Crystal; Space group; Case; Method; Electronic density of states near the Fermi level (within about 0.4 eV) [states/eV per atom]
Ti2AlC MAX phase; P63/mmc; Si substituting for Ti, 1 in 16; HSE06; 0.276